DFT results

1. Li3PbF7 (Cm): HSE06 calculated band-gap energy 4.9 eV
2. ZrSe2 (P6_3/mmc): r2SCAN+rVV10 calculated band-gap energy 0.2 eV [measured: ZrSe2 (P-3m1): band gap = 1.2 eV]